wurtzite MgO (P63mc); DFT (PBE) (remark: doubtful: it includes the strain energy of another functional's geometry); energy relative to the rock-salt phase 75.31 meV per atom
GeTe (F-43m); hybrid DFT (HSE06) (remark: doubtful: it includes the strain energy of another functional's geometry); energy relative to the rock-salt phase 250.8 meV per atom